Simulation summary

With rev-vdW-DF2, we obtain for the band of the O-H stretch of hydrogen-bonded OH bonded to Si (one mode per cell) at the reacting site after the step O-SiMe3* + AlCl3 → O-AlCl2* + SiMe3Cl (earlier: SiMe3(NMe2) binds at O-H and loses NMe2 as HNMe2) on α-cristobalite SiO2(101) with 4.9 single silanols per nm² (1.6 nm² cell) (remark: not checked against measurements; the product may have lower forms) a surface-normal component of the infrared intensity per cell of 150 km/mol.